DFT results

gaseous BMe2(NEt2)⁺, doublet, cation of: (diethylamino)dimethylborane; ωB97X-D3(BJ); zero-point vibrational energy (ZPVE) 5.904 eV
gaseous AlCl3(PH3)⁺, doublet, in loosely held pieces, cation of: trichloro(phosphine)aluminium; ωB97X-D3(BJ) (remark: DFT may falsely share the charge between the ion's pieces); zero-point vibrational energy (ZPVE) 0.859 eV; harmonic wavenumber of the lowest-frequency vibration 35 1/cm; highest harmonic vibrational frequency 2590 1/cm